DFT results

When gaseous BCl3(SMe2)⁺ (doublet, in loosely held pieces, cation of: trichloro(dimethyl sulfide)boron) is calculated with ωB97X-D3(BJ), the zero-point energy is 2.294 eV.